DFT results

Crystal; Case; Method; Remark; Result
TiN(100) (clean surface); "reaction Mo(CO)6 → Mo(CO)5* + CO* at a full inhibitor layer of 1-hexyne (bound by BuCCH → C6H9* + ½ H2; 5.6 per nm²), 1.78 nm² surface unit cell, gas-phase pressure of 10 Pa"; transition-state theory on optB88-vdW//r2SCAN+rVV10; "not checked against measurements; from a constrained structure, not a true saddle; its electronic state is in doubt; the inhibitors move aside, over an unknown barrier; with estimated vibrations"; "Arrhenius activation energy referenced to the adsorbed state at 250 °C 4.19 eV; log k (base 10, k in s⁻¹) for the surface reaction from the adsorbed state at 250 °C -29.8"
Cl-covered m-HfO2(-111) (terminal: 2.3 nm⁻², bridging: 6.9 nm⁻²); tetrakis(ethylmethylamido)hafnium adsorbed, 1.31 nm² periodic slab model; transition-state theory on r2SCAN+rVV10; "not checked against measurements; includes the strain of a crowded layer"; "Arrhenius E_des for intact molecular desorption at 250 °C 0.71 eV; log₁₀ of the Arrhenius prefactor for desorption of the intact molecule, in s⁻¹, at 250 °C 19.2; common logarithm of k_des in s⁻¹ for the molecularly adsorbed species leaving intact at 150 °C 10.7; common logarithm of k_des in s⁻¹ for the molecularly adsorbed species leaving intact at 250 °C 12.3"